DFT results

Task: estimate the r2SCAN+rVV10 result for Mo3Se4 [R-3m] (on the lattice of Bi3Se4).
Answer: average nearest-neighbour interatomic distance 2.612 Å and average distance from the Mo site to its 6 nearest neighbors 2.641 Å

Task: estimate the r2SCAN+D3(BJ) result for IrSeBr [Pmmn] (on the lattice of IrSBr).
Answer: average nearest-neighbour interatomic distance 2.433 Å and average distance from the Se site to its 4 nearest neighbors 2.404 Å